DFT results

Compound  Case  Theory  Remark  Result
β-Si₃N₄(0001) covered with NH₂ (6.0 nm⁻²) and NH (6.0 nm⁻²)  band of the Si-Cl stretch of Cl bonded to Si (mixed with the torsion of NH2 bonded to Si; skeletal bend at Si bonded to two C, Cl and N; one mode per cell) at the reacting site after the step N-H* + SiMe3Cl → N-SiMe2Cl* + CH4, 1.5 nm² cell  r2SCAN+rVV10  the product may have lower forms  average interatomic distance in the bonds that stretch 2.104 Å; bond-projected interatomic force constant in Cartesian coordinates 10.1 eV/Å²
(101) facet of SiO₂ (α-cristobalite) terminated by NH₂ at an areal density of 4.9 nm⁻²  band of the antisymmetric C-H stretch of CH3 bonded to N (the higher in wavenumber of 2 such; 2 modes per cell) at the reacting site after the step N-H* + Hf(NEtMe)4 → N-Hf(NEtMe)3* + HNEtMe, 1.6 nm² cell  rev-vdW-DF2  one of several forms of this termination; the product may have lower forms  average interatomic distance in the bonds that stretch 1.103 Å
Si(100)-(2×1) surface made up of H–Si–Si–OH dimers with all OH groups on one side of the row  band of the Si-O stretch of OH bonded to Hf and Si (one mode per cell) at the reacting site after the step O-H* + HfCl4 → O-HfCl3* + HCl, 1.2 nm² cell  DFT-PBEsol  the product may have lower forms  average interatomic distance in the bonds that stretch 1.731 Å
bare m-HfO₂(1̄11)  band of the Si-O stretch of O bonded to two Hf and Si (mixed with the skeletal bend at Si bonded to three C and O; one mode per cell) at the reacting site after the step SiMe3(NMe2) → SiMe3* + NMe2*, 1.3 nm² cell  rev-vdW-DF2  the product may have lower forms  average interatomic distance in the bonds that stretch 1.678 Å
hydroxyl-covered (0001) face of alpha-Al₂O₃ with 15.3 bridged OH groups/nm²  band of the Al-O stretch of OH bonded to two Al (one mode per cell) at the reacting site after the step O-H* + MoF6 → O-MoF5* + HF, 1.4 nm² cell  rev-vdW-DF2  the product may have lower forms  average interatomic distance in the bonds that stretch 1.810 Å
clean Ru(0001)  band of the C-H stretch of CH bonded to two C and Ru (the lower in wavenumber of 2 such; 2 modes per cell) at the reacting site after the step aniline → NHPh* + H* (aniline dissociates at a bond to H), 1.0 nm² cell  rev-vdW-DF2  the product may have lower forms  average interatomic distance in the bonds that stretch 1.101 Å
NH₂/H-terminated AlN(101̄0) (one NH₂ on each surface Al, one H on each surface N)  band of the symmetric N-H stretch of weakly hydrogen-bonded NH2 bonded to Al (4 modes per cell) at the reacting site before the step N-H* + Hf(NMe2)4 → N-Hf(NMe2)3* + HNMe2, 0.9 nm² cell  rev-vdW-DF2  -  average interatomic distance in the bonds that stretch 1.025 Å